Simulation summary

HSE06 run on zinc-blende gallium(III) arsenide, Cu on the Ga site complexed with interstitial Li, in its lowest form at each charge finished: (0/-1) charge transition level above the VBM at -1.5% hydrostatic volume change = 0.139 eV, (0/-1) charge transition level above the VBM at +1.5% hydrostatic volume change = 0.138 eV, defect level (0/-1) above E_v with -2% biaxial strain in the (001) plane, in the energetically preferred orientation = 0.120 eV, defect level (0/-1) above E_v with +2% biaxial strain in the (001) plane, in the energetically preferred orientation = 0.083 eV, Fermi level above E_V at which the stable charge state changes between 0 and -1, for the lowest-energy defect orientation at -1% strain under uniaxial stress along [110] = 0.121 eV, Fermi level above E_V at which the stable charge state changes between 0 and -1, for the lowest-energy defect orientation at +1% strain under uniaxial stress along [110] = 0.125 eV
DLPNO-CCSD(T)/CBS//B3LYP-D4 plus ωB97M-V/SMD solvation run on the aqueous cleavage of the Si-N bond of Si(NH2)F2-NHSiH3 (a cluster model of silicon nitride) by HF with HCl, 3 further explicit waters, etchant at 1 mol/L, its parts already together, associative path (remark: this method missed its lab check; the change with temperature is unreliable; probably overstates the barrier, as another protonated group would leave first; ωB97M-V's Si-N barriers are far below those from measured etch rates) finished: log₁₀(k_TST/s⁻¹) per bond (80 °C, [preassociated etchant] = 1 M) = 3.7
r2SCAN+rVV10 run on α-cristobalite SiO2(101) with 4.9 single silanols per nm², gain peak (mostly the antisymmetric N-H stretch of NH2 bonded to Hf) in the infrared difference spectrum (after less before, reacting groups only, field normal to the surface, 20 cm-1 line width) of the step O-HfBr3* + NH3 → O-HfBr2(NH2)* + HBr (earlier: HfBr4 binds at O-H and loses Br as HBr), 1.6 nm² cell (remark: not checked against measurements; the product may have lower forms) finished: IR intensity gain per cell, expressed as a single line of equal peak height = 7.8 km/mol
HSE06 ΔSCF on r2SCAN+rVV10 geometries run on α-Al₂O₃(0001) with mixed termination after chlorination, 5.1 terminal Cl and 5.1 bridging OH per square nanometre, C atom (in C9H21O3Ti; bonded to H, O and 2 C; one of 3 alike) of the adsorbed product of the step O-H* + Ti(OiPr)4 → O-Ti(OiPr)3* + iPrOH, coverage 0.73 per nm² (remark: its lab check passed, but had no case like this; the product may have lower forms) finished: C 1s core-level binding energy (CLBE, from the surface's pre-adsorption vacuum level, aligned to one measured peak) = 293.21 eV
HISS run on V_N–2H complex near the Al₂O₃/Al₀.₂₅Ga₀.₇₅N(0001) interface, 1.5 Å into the Al0.25Ga0.75N from interface 1, the Ga face, (0001), of Al0.25Ga0.75N against Al2O3 (remark: one site in one model; a metastable level in HSE06; the passivant doesn't stay bonded at the defect; the defect moves or rebonds away from this site; an unsure charge correction; its depth differs with its charge; the same calculation in HSE06 missed its lab check) finished: Fermi level position above the Al₀.₂₅Ga₀.₇₅N VBM where the stable charge state changes between +5 and +4 = 2.27 eV, Fermi level position above the Al₀.₂₅Ga₀.₇₅N VBM where the stable charge state changes between +4 and +3 = 2.02 eV
HSE06 run on wurtzite aluminum nitride (P6₃mc, No. 186), O on the N site complexed with Ti on the Al site, charge 0, spin 1, about Cs symmetry, nucleus: Al with 4 N at 1.84 to 1.90 Å, 3.16 Å from the atom with the most spin, mean of 2 alike (remark: the isotropic part lacks core polarization) finished: ²⁷Al isotropic hyperfine coupling constant = 12.0 MHz, ²⁷Al anisotropic hyperfine constant b (A∥ = a + 2b) = 0.91 MHz
binary-encounter-Bethe (BEB) theory on G0W0 levels//ωB97X-D3(BJ) run on gaseous Ti(C5Me5), name: (pentamethylcyclopentadienyl)titanium (remark: not checked against measurements; a ground state's spin is unsure) finished: total electron-impact ionization cross section Q_ion(8 eV) = 1.39 Å², total electron-impact ionization cross section Q_ion(10 eV) = 3.16 Å², total electron-impact ionization cross section Q_ion(12 eV) = 4.74 Å², total electron-impact ionization cross section Q_ion(15 eV) = 7.96 Å², total electron-impact ionization cross section Q_ion(20 eV) = 14.8 Å², total electron-impact ionization cross section Q_ion(30 eV) = 24.0 Å²
r2SCAN+rVV10 run on sphalerite-structure GaN:(Sr,Ti) with 25 at.% Sr and 25 at.% Ti relative to all cations, stress-free, one quasi-random Ga24Sr12Ti12N48 cell finished: volume per cation = 27.20 Å³
r2SCAN run on an extra N atom in amorphous W4N, in one cell, at the highest saddle of the easiest endless path, with nearby atoms W 1.96, W 2.00, W 2.04, W 2.12 Å away, without zero-point energy (remark: not checked against measurements; exchange with the host's own atoms wasn't searched, and may be easier; for H in metallic glasses such barriers are mostly above the measured ones; a learned potential made the glass) finished: activation energy of permeability (per atom, from N₂ gas) = 0.56 eV, activation energy for diffusion Q_d = 1.92 eV
r2SCAN+rVV10 run on atomic N adsorbed on amorphous Si3N4 with 4.3 F and 4.3 NH per nm², coverage 0.86 per nm² (remark: one small patch, and a learned potential made the glass; the surface is metastable, as it has a lower form; a bond of the surface opens) finished: Q_Bader(adsorbate), net = -1.37 e, adsorption-induced vacuum level shift = 0.26 eV, absolute Hirshfeld spin moment of the adsorbate = 0.30 Bohr magnetons
B3LYP-D4/C-PCM with 12 explicit outer waters run on [TiO(C₂H₃O₂)₂(OH)₂]²⁻ dissolved in water, octahedral, singlet, ligand bound by 3 carboxyl O; ligand, in any protonation state: acetate finished: average distance from titanium to the coordinated carboxyl oxygen = 2.237 Å, average Ti=O bond length = 1.696 Å, d_avg(Ti–OH) = 1.901 Å, count of donated hydrogen bonds to outer-sphere water = 1, count of accepted hydrogen bonds from outer-sphere water = 8
HSE06 on r2SCAN geometries run on amorphous indium gallium zinc oxide with an atomic ratio of In:Ga:Zn = 10:1:1, In atom (bonded to 6 O at 2.07 to 2.56 Å), defect-free, quenched sample 5 (remark: such values missed their lab check, which had only other elements; a learned potential made the glass) finished: ¹¹⁵In quadrupolar coupling constant C_Q = -209 MHz
HSE06 run on 4H-SiC (P63mc), Mg on Si's site next to a vacancy of Si, in its lowest form at each charge (remark: the spin is unsure; not checked against measurements) finished: P_min (q = +1, E_F at VBM), lowest principal value of the elastic dipole tensor P_ij (P > 0 for expansion) = 2.6 eV, elastic dipole P_mid (intermediate eigenvalue, positive for outward expansion of the crystal), charge +1, E_F = VBM = 16.2 eV, most positive principal value of the elastic dipole tensor for charge state +1, Fermi level pinned at the VBM (positive for an expansive defect) = 21.0 eV
binary-encounter-Bethe (BEB) theory on G0W0 levels//ωB97X-D3(BJ) run on gaseous Mn(CO)2, name: dicarbonylmanganese (remark: not checked against measurements) finished: total electron-impact ionization cross section Q_ion(50 eV) = 10.2 Å², total electron-impact ionization cross section Q_ion(70 eV) = 11.2 Å², total electron-impact ionization cross section Q_ion(100 eV) = 11.4 Å², total electron-impact ionization cross section Q_ion(200 eV) = 9.85 Å², total electron-impact ionization cross section Q_ion(500 eV) = 6.29 Å², total electron-impact ionization cross section Q_ion(1000 eV) = 3.95 Å²
LAK on r2SCAN geometries run on AlAs:Si (F-43m, N_Si = 6.8×10²⁰ cm⁻³, 3.12% of As sites), periodic array of neutral dopants, at the undoped r2SCAN lattice, no spin-orbit coupling (remark: not checked against measurements) finished: doping-induced energy shift of the bottom level of the split CB edge manifold = 0.026 eV, Bloch spectral weight of the lowest-lying level of the split CB edge = 67 %, energy of the second-lowest split conduction-band-edge level in the doped crystal relative to the undoped edge = 0.066 eV, unfolded spectral weight of the second-lowest component of the split conduction band minimum = 33 %
r2SCAN+rVV10 + SOC run on Zn on Hf's site in free-standing monolayer 1T-HfS2 (remark: a carrier spreads over the cell; one charge is never the lowest in HSE06 (negative U); such values missed their lab check) finished: transition level ε(0/-) measured from the VBM = 0.76 eV, transition level ε(0/-) measured down from the CBM = 0.80 eV, defect level ε(0/-1) with respect to the vacuum level = -5.88 eV, transition level ε(-/2-) measured from the VBM = 0.60 eV, transition level ε(-/2-) measured down from the CBM = 0.97 eV, defect level ε(-1/-2) with respect to the vacuum level = -6.04 eV